DFT results

Within r2SCAN, Ta3MoNi2N (Fd-3m) is found to have a formation energy of -0.61 eV/atom.
Within r2SCAN, MgAlV₄O₈ (F4̄3m) is found to have a formation energy of -2.78 eV/atom.
Within r2SCAN, LiMgB₁₅C₃N₁₂ (P3̄) is found to have a formation energy of -1.05 eV/atom.
Y₂ZnF₈ (C2) was studied in r2SCAN, where its formation energy equals -3.90 eV/atom.
Ba₂O(O₂) (P4/nmm) was studied in r2SCAN, where its formation energy equals -2.34 eV/atom.
Within r2SCAN+rVV10, CaGaN (P4/nmm) is found to have a formation energy of -0.91 eV/atom.
Cs3YF6 (Ia-3) was studied in r2SCAN+rVV10, where its formation energy equals -3.56 eV/atom.
W₂O₅ (P2/m) was studied in r2SCAN+U, where its formation energy equals -2.08 eV/atom. When W2O5 (phase not stated) is measured, the formation enthalpy is -1410 kJ/mol (298 K).
Within PBEsol, Al₅GeP₄ (I4̄) is found to have a formation energy of -0.34 eV/atom.
Within r2SCAN+rVV10, Na₄SnSe₄ (P4̄2₁c) is found to have a formation energy of -1.09 eV/atom.
Ag₂MgGeTe₄ (I4̄2m) was studied in r2SCAN+rVV10, where its formation energy equals -0.28 eV/atom.
Within r2SCAN, Cd₄Se₃S (I4̄2m) is found to have a formation energy of -0.77 eV/atom.
NbV₇F₁₆ (Immm) was studied in r2SCAN+U, where its formation energy equals -2.90 eV/atom.
Within r2SCAN+rVV10, CaGa₂As₂ (R3̄m) is found to have a formation energy of -0.77 eV/atom.
Mg₉PdSi₁₀P₂₀ (P1) was studied in r2SCAN, where its formation energy equals -0.45 eV/atom.
Within HSE06, Ba₂GeO₄ (Pna2₁) is found to have a formation energy of -2.55 eV/atom.